HSE gives a SrCu2Se2(11-20) slab (space group P-3m1) (4.1 Å film) a computed smallest direct gap of 2.119 eV. HISS+SOC gives a Sr2La4Sn3O2(101) slab (space group I4/mmm) (4.8 Å film) (remark: doubtful: the gap is so narrow that the bands may be crossed or inverted) a computed smallest direct gap of 0.127 eV. HSE predicts that an InAsF6(11-20) slab (space group R-3) (3.8 Å film) has a computed smallest direct gap of 5.702 eV. GGA-PBEsol gives CdGa2GeO6 (space group C2/c) a computed smallest direct gap of 1.810 eV. LDA predicts that an ordered CdS0.75Se0.25(010) slab (space group C2/m) (7.7 Å film) (remark: doubtful: the gap is so narrow that the bands may be crossed or inverted) has a computed smallest direct gap of 0.073 eV. HSE predicts that Ba4SbI5 (space group C2/m) has a computed smallest direct gap of 2.086 eV. GGA-PBEsol predicts that a CsInBr2(001) slab (space group C2/c) (10.0 Å film) has a computed smallest direct gap of 2.232 eV. HSE gives a (010)-oriented film of Tl2Se5 (about 12 Å thick) a computed smallest direct gap of 1.008 eV. r²SCAN predicts that LaYO3 (space group R-3) has a computed smallest direct gap of 4.908 eV. HISS predicts that Pb4CdTe5 (space group C2/m) has a computed smallest direct gap of 1.310 eV and a hole mass (harmonic mean over directions) of 0.191 m_e. HSE predicts that a CsRb2MgBr5(100) slab (space group Immm) (7.9 Å film) has a computed smallest direct gap of 4.022 eV. HSE predicts that Rb2NaRhCl6 (space group P-3m1) has a computed smallest direct gap of 3.660 eV. r²SCAN+D3(BJ) predicts that Ca2PbBr6 (space group C2/m) has a computed smallest direct gap of 3.901 eV. r²SCAN+rVV10 gives a sheet of HfTiS4 (space group C2/m) (3 layers) a computed smallest direct gap of 0.628 eV. HSE predicts that the (11-20) surface of BeCdSSe (space group P3m1) (13.3 Å film) has a computed smallest direct gap of 2.454 eV. LDA gives a CuAsSe2(100) slab (space group Pna21) (3.8 Å film) a computed smallest direct gap of 0.641 eV.